Simulation summary

Task: estimate the r²SCAN result for monoclinic Sr2Ag intermetallic [No. 12].
Answer: mean Bader charge on strontium atoms 0.90 e and mean Bader charge on silver atoms -1.80 e

Task: estimate the r²SCAN result for tetragonal SrPd4Pt2 intermetallic [No. 139].
Answer: Re εr at 633 nm wavelength -5.3 and ε2 at 633 nm 16